According to r2SCAN+rVV10 shifted to the HSE06 gap, monoclinic MgCuRbCl₆ (space group C2) has a coefficient of direct absorption for 589 nm light of 48 per μm.

At the r2SCAN shifted to the HSE06 gap level, orthorhombic IrBiCa₂O₈ (space group Cmmm) shows a coefficient of direct absorption for 589 nm light of 24 per μm.

At the r2SCAN+rVV10 shifted to the HSE06 gap level, monoclinic ZrBaS₃ (space group Cc) shows a coefficient of direct absorption for 589 nm light of 20 per μm.

According to r2SCAN shifted to the HSE06 gap, Li3CaCrN3 (space group R-3) has a coefficient of direct absorption for 589 nm light of 28 per μm.

At the r2SCAN shifted to the HSE06 gap level, orthorhombic VCa₃N₃ (space group Cmcm) shows a coefficient of direct absorption for 589 nm light of 37 per μm.

At the r2SCAN shifted to the HSE06 gap level, rhombohedral PaK₆O₆ (space group R-3) shows a coefficient of direct absorption for 589 nm light of 13 per μm.

According to r2SCAN+rVV10 shifted to the HSE06 gap, orthorhombic TlCs₃O₂ (space group Pmmn) has a coefficient of direct absorption for 589 nm light of 4.5 per μm.

According to r2SCAN shifted to the HSE06 gap, triclinic ScNiBaS₃ (space group P-1) has a coefficient of direct absorption for 589 nm light of 8.8 per μm.

At the r2SCAN shifted to the HSE06 gap level, hexagonal NbNaS₂ (space group P6₃/mmc) shows a coefficient of direct absorption for 589 nm light of 21 per μm.

According to r2SCAN shifted to the HSE06 gap, Rb2Ag2F7 (space group P-1) has a coefficient of direct absorption for 589 nm light of 8.4 per μm and a η_max of an ideal 0.5 μm thick solar cell (direct transitions only) of 14.8 %.

At the r2SCAN shifted to the HSE06 gap level, orthorhombic Ir₂AlBa₄O₁₀ (space group Cmc2₁) shows a coefficient of direct absorption for 589 nm light of 8.9 per μm.

According to r2SCAN shifted to the HSE06 gap, trigonal IrCaTeO₆ (space group P-31c) has a coefficient of direct absorption for 589 nm light of 14 per μm.

At the r2SCAN+rVV10 shifted to the HSE06 gap level, RbSc2Cl6 (space group C2/m) shows a coefficient of direct absorption for 589 nm light of 12 per μm.

According to r2SCAN shifted to the HSE06 gap, trigonal Ag₂RbCs₃F₉ (space group P-3m1) has a coefficient of direct absorption for 589 nm light of 47 per μm.

At the r2SCAN shifted to the HSE06 gap level, InO (space group I4/mmm) shows a coefficient of direct absorption for 589 nm light of 4.3 per μm.

At the r2SCAN shifted to the HSE06 gap level, Sm2PuN4 (space group Pbam) (remark: 4f levels left out) shows a coefficient of direct absorption for 589 nm light of 19 per μm.